Simulation summary

Crystal & System & Method & Remark & Third-layer segregation energy relative to the ninth atomic layer (negative if favorable) [eV] & E$_{seg}$ from atomic layer 9 to atomic layer 5 (negative if favourable) [eV] & E$_{seg}$ (atomic layer 9 → 7, negative = favorable) [eV] \\
\hline
clean GaAs(001)-c(4×4)β & neutral Mg atom on Ga's site, 1.28 nm² cell & RPBE//r²SCAN+rVV10 & r2SCAN+rVV10 missed its lab check; may include the trapping of the dopant's carrier & -0.17 & 0.05 & -0.01 \\